- ordered Hf$_{0.75}$Ti$_{0.25}$P (space group P3m1, No. 156), at 5 GPa: MACE-MPA-0 (machine-learned potential) volume 16.6 Å³/atom
- Ir1 Ni4 Zn5 (space group P4/mmm, No. 123): TM density of states within about 0.2 eV of the Fermi level 0.423 states/eV per atom
- CsKLi2Se2 (space group P4mm): PBEsol lowest optical phonon at the zone centre (negative if imaginary) 66.27 cm⁻¹, mean electronic relative permittivity 4.315, mean lattice thermal conductivity at 300 K 1.440 W/(m K), lattice thermal conductivity across the c axis at 300 K 1.858 W/(m K), lattice thermal conductivity along the c axis at 300 K 0.605 W/(m K), mean lattice thermal conductivity at 300 K with a single isotope of each element 1.458 W/(m K)
- Pt1 Ru1 (space group P4/mmm, No. 123): LDA density of states within about 0.2 eV of the Fermi level 1.321 states/eV per atom, mean Fermi velocity 5.107 10⁵ m/s
- Bi1 Hf2 Ir2 Sb1 (space group P$\bar{4}$m2, No. 115): PET-OMAD-S (machine-learned potential) (remark: without LO-TO splitting) top optical phonon 183 cm-1
- Mg5ZnO6 (space group P31m): r²SCAN+D4 (remark: doubtful: it includes the strain energy of another functional's geometry) energy of formation -2.76 eV/atom
- C (space group Fd$\bar{3}$m, No. 227), +3% biaxial strain in the (110) plane, other dimensions held: WC calculated smallest direct gap 4.851 eV; vs observed: unstrained C (diamond, Fd-3m): smallest direct gap = 7.0 eV (approximate, optical spectrum threshold)
- SrMg3SnN4 (space group Cm), +2.25% biaxial strain in the (001) plane, other dimensions held: r²SCAN+rVV10 energy relative to the unstrained cell 10.54 meV/atom, mean in-plane stress, positive in tension 5.071 GPa
- Ge2 Ir1 (space group Fm$\bar{3}$m, No. 225): r²SCAN density of states within about 0.2 eV of the Fermi level 0.400 states/eV per atom, Drude plasma energy (mean over directions) 6.390 eV, resistivity times mean free path, ρλ (mean over directions) 10.80 10⁻¹⁶ Ω m²
- Y3GeSe2 (space group C2/m): r²SCAN+SOC volume 24.6 Å³/atom
- Mg1 S4 Sn1 Tl2 (space group I$\bar{4}$2m, No. 121): HSE06 volume 26.0 Å³/atom
- Cs1 Rb1 Sc2 Se4 (space group P$\bar{6}$m2, No. 187): rSCAN hole mass (harmonic mean over directions) 0.501 m_e
- Heusler TiPd$_{2}$Sn (space group Fm$\bar{3}$m, No. 225): HSE06 calculated band gap 0.00 eV
- O6 Pb1 Sb2 (space group C2/m, No. 12): PBEsol hole mass (harmonic mean over directions) 1.079 m_e, shear modulus (Hill average) 41.57 GPa, Young's modulus (Hill average) 107.8 GPa, Poisson's ratio (Hill average) 0.296, longitudinal speed of sound in a polycrystal 4.659 km/s
- Er2 In2 S1 (space group R$\bar{3}$m, No. 166): HSE06 volume 29.2 Å³/atom
- O4 Zn2 Zr1 (space group Imma, No. 74): PBEsol transverse speed of sound in a polycrystal 3.109 km/s, elastic Debye temperature 457.1 K